## Co(0001) (clean surface), surface Co atom (bonded to 9 Co, and to Si of the adsorbate; level with the adsorbate-free surface's top heavy atom; one of 2 alike) beside the adsorbed product of the step SiH2Cl* → SiH2* + Cl* (earlier: SiH2Cl2 dissociates at its bond to Cl), adsorption density 1.19 nm⁻²
r2SCAN+rVV10 results
remark: the product may have lower forms
shortest bond length Co-Co: 2.40 Å
longest bond length Co-Co: 2.52 Å
bond length Co-Si (to the adsorbate): 2.25 Å